Formula; Symmetry; Case; Method; Remark; Heat of formation [eV atom⁻¹]
Ti2OsRu3Si2; Pn-3m; -; WC; doubtful: it includes the strain energy of another functional's geometry; -0.9
Pt3TeSe5; R3; 2D slab, 1 layer; mBEEF; doubtful: it includes the strain energy of another functional's geometry; -0.4
V2Mo2S4Te3Se; Pm; -; rev-vdW-DF2; -; -0.7
MgLaCuP2; P3m1; -; hybrid DFT (HSE06); -; -1.1
NbCu2; I4/mmm; -; r2SCAN+SOC; doubtful: it includes the strain energy of another functional's geometry; 0.1
Sc4Tl3InSe8; R-3m; -; hybrid DFT (HSE06); -; -1.4
TiIr3; P63/mmc; -; DFT (r2SCAN); -; -0.7
Zn3STe2; Imm2; -; WC; doubtful: it includes the strain energy of another functional's geometry; -0.4
Rb2InBr5; P4/mmm; -; DFT (LDA); doubtful: it includes the strain energy of another functional's geometry; -1.5
PtAgO2; C2/m; -; optB86b-vdW; doubtful: it includes the strain energy of another functional's geometry; -0.5
HfMo2S6; P-31m; -; rev-vdW-DF2; -; -1.0
HfTa3WC5; I4mm; -; r2SCAN+SOC; doubtful: it includes the strain energy of another functional's geometry; -0.6
Zr2TaTe6; C2/m; -; SevenNet-0 (machine-learned potential); doubtful: it includes the strain energy of another functional's geometry; -0.7
In6Al3GaP10; Pm; -; SevenNet-l3i5 (machine-learned potential); -; -0.3
Hf2Fe3Sn; P63/mmc; -; DFT (r2SCAN); doubtful: it includes the strain energy of another functional's geometry; -0.2
TaSn2S6; C2/m; -; DFT (r2SCAN); doubtful: it includes the strain energy of another functional's geometry; -0.7